Computed values

bare TiN(100) slab, reaction CCTBA → Co2(CO)5(C6H10)* + CO* (CCTBA = dicobalt hexacarbonyl tert-butylacetylene) at a full inhibitor layer of aniline (bound by aniline → C6H6N* + ½ H2; 4.5 per nm²), less one molecule per cell,, supercell area 1.78 nm², p$_{gas}$ = 10 Pa / transition-state theory on rev-vdW-DF2//r2SCAN+rVV10 (remark: not checked against measurements; the product can fall back, so it assumes a further step that takes 1 s; with estimated vibrations) / common logarithm of the net per-site reaction rate in s⁻¹ at 150 °C, competition from other reactions ignored -27.3 / common logarithm of the net per-site reaction rate in s⁻¹ at 250 °C, competition from other reactions ignored -25.0 / common logarithm of the net per-site reaction rate in s⁻¹ at 350 °C, competition from other reactions ignored -23.4
pristine W(110), reaction [C4H7O]* + Mo(cht)(CO)3 → [C4H7O]Mo(cht)(CO)2* + CO (Mo(cht)(CO)3 = tricarbonyl(cycloheptatriene)molybdenum) at a full inhibitor layer of butanal (bound by butanal → C4H7O* + ½ H2; 4.0 per nm²), less one molecule per cell,, supercell area 1.48 nm², p$_{gas}$ = 10 Pa / transition-state theory on r2SCAN+rVV10 (remark: not checked against measurements; a spectator ligand has slipped on or left its metal; an unconfirmed saddle; with estimated vibrations) / log10 A (s⁻¹), reaction from the adsorbed state, 250 °C 13.1 / log10(k/s⁻¹) from the adsorbed state at 250 °C -7.8
amorphous Si$_3$N$_4$ with surface densities of 4.3 NH$_2$ and 4.3 NH per nm², reaction N-H* + SiCl4 → N-SiCl3* + HCl, supercell area 1.16 nm², p$_{gas}$ = 10 Pa / transition-state theory on ωB97M-V//r2SCAN+rVV10 (remark: r2SCAN+rVV10 missed its lab check on sticking probabilities; a lower path may exist; an adduct forms first, over the path's highest saddle; its edge-sharing tetrahedra may be unusually reactive; one patch of a glass that a learned potential made; the slab has a lower form) / base-10 logarithm of the reactive sticking coefficient, 250 °C -2.1
bare Mo(110), reaction Al(iBu)3 → C12H26Al* + H* (by C-H scission; Al(iBu)3 = triisobutylaluminium) at a full inhibitor layer of butanethiol (bound by BuSH → C4H9S* + ½ H2; 5.9 per nm²), less one molecule per cell,, 1.54 nm² cell, gas at 10 Pa / transition-state theory on optB88-vdW//r2SCAN+rVV10 (remark: not checked against measurements; an unconfirmed saddle; assumes that the H is carried off; with estimated vibrations) / common logarithm of the net per-site reaction rate in s⁻¹ at 150 °C, competition from other reactions ignored -9.4 / common logarithm of the net per-site reaction rate in s⁻¹ at 250 °C, competition from other reactions ignored -8.3 / common logarithm of the net per-site reaction rate in s⁻¹ at 350 °C, competition from other reactions ignored -7.5
amorphous Al$_2$O$_3$ with 7.2 OH/nm², reaction O-[C3H9Si]* + AlMe2(OiPr) → O-AlMe(OiPr)* + [C3H9Si]Me (AlMe2(OiPr) = isopropoxodimethylaluminium) at a full inhibitor layer of (dimethylamino)trimethylsilane (bound by SiMe3(NMe2) + H* → SiC3H9* + C2H7N; 2.7 per nm²), supercell area 1.11 nm², p$_{gas}$ = 10 Pa / transition-state theory on ωB97M-V//r2SCAN+rVV10 (remark: not checked against measurements; one patch of a glass that a learned potential made; the slab has a lower form; with estimated vibrations) / common logarithm of the net per-site reaction rate in s⁻¹ at 150 °C, competition from other reactions ignored -6.1 / common logarithm of the net per-site reaction rate in s⁻¹ at 250 °C, competition from other reactions ignored -5.8 / common logarithm of the net per-site reaction rate in s⁻¹ at 350 °C, competition from other reactions ignored -5.6
bare Cu(111), reaction [C4H11O3Si]* + Ru(tmm)(CO)3 → [C4H11O3Si]Ru(tmm)(CO)2* + CO (Ru(tmm)(CO)3 = tricarbonyl(trimethylenemethane)ruthenium) at a full inhibitor layer of butyltrihydroxysilane (bound by Si(nBu)(OH)3 → SiC4H11O3* + ½ H2; 5.4 per nm²), 1.48 nm² cell, gas at 10 Pa / transition-state theory on optB88-vdW//r2SCAN+rVV10 (remark: not checked against measurements; from a constrained structure, not a true saddle; the final products' energy is unknown; the reference layer relaxed to a lower form; with estimated vibrations) / common logarithm of the net per-site reaction rate in s⁻¹ at 150 °C, competition from other reactions ignored -70.3 / common logarithm of the net per-site reaction rate in s⁻¹ at 250 °C, competition from other reactions ignored -57.1 / common logarithm of the net per-site reaction rate in s⁻¹ at 350 °C, competition from other reactions ignored -48.1
pristine Ru(0001), reaction RuO4 → RuO3* + O* at a full inhibitor layer of (dimethylamino)dimethyl(octyl)silane (bound by SiMe2(nOct)(NMe2) → SiC12H28N* + ½ H2; 1.9 per nm²), less one molecule per cell,, slab cell with a surface area of 1.57 nm² / rev-vdW-DF2//r2SCAN+rVV10 (remark: not checked against measurements; the reference layer relaxed to a lower form) / apparent barrier (transition state vs. separated reactants) -4.34 eV / ΔE‡ shift of the TS level by the inhibitor (inhibited − uninhibited, best site on each) 0.20 eV
aminated (001) surface of monoclinic HfO$_2$ with bridging NH$_2$ and OH densities of 3.8 and 3.8 nm⁻², respectively, HfCl4 adsorbed on a full inhibitor layer of aniline (bound by aniline + NH2* → C6H6N* + NH3; 3.8 per nm²), slab cell with a surface area of 1.06 nm² / optB88-vdW//r2SCAN+rVV10 (remark: not checked against measurements; the slab has a lower form) / molecular ΔE$_{ads}$ (negative for binding) -0.71 eV
amorphous MoO$_3$ with 4.1 OH·nm⁻² representing the native oxide on molybdenum, following the surface reaction O-H* + MoO$_2$Br$_2$ → O-MoO$_2$Br* + HBr, reaction MoO2Br* + H2 → (MoO2Br·H2)* (with its H-H bond parted), slab cell with a surface area of 1.46 nm² / HSE06-D3(BJ)//r2SCAN+rVV10 (remark: not checked against measurements; a structure isn't fully relaxed; one patch of a glass that a learned potential made; the path was followed in a higher electronic state; the precursor's own reaction is doubtful) / ΔE‡ (from the adsorbed state) 1.84 eV / apparent barrier (transition state vs. separated reactants) 1.75 eV
amorphous SiO$_2$ with 4.1 OH/nm², bis(N,N'-diisopropylacetamidinato)cobalt adsorbed, slab cell with a surface area of 1.45 nm² / HSE06-D3(BJ)//r2SCAN+rVV10 (remark: not checked against measurements; one patch of a glass that a learned potential made; the slab has a lower form) / molecular ΔE$_{ads}$ (negative for binding) -1.51 eV
bare cubic TaN(100), distorted, MoOCl4 adsorbed, 1.54 nm² cell, gas at 10 Pa / transition-state theory on r2SCAN+rVV10 (remark: not checked against measurements; a bond of the adsorbed molecule is much longer than in the gas; a structure isn't fully relaxed; the ideal slab's distortion is peculiar to this cell) / log₁₀ of the equilibrium fractional surface coverage of the undissociated molecule at 250 °C, reactions excluded 0.0
Ge(100)-(2×1), with one H on each dimer atom, reaction Ge-H* + AsH3 → Ge-AsH2* + H2, 1.28 nm² cell / optB88-vdW//r2SCAN+rVV10 (remark: r2SCAN+rVV10 missed its lab check on barriers; a lower path may exist) / ΔE‡ (from the adsorbed state) 1.64 eV / apparent barrier (transition state vs. separated reactants) 1.38 eV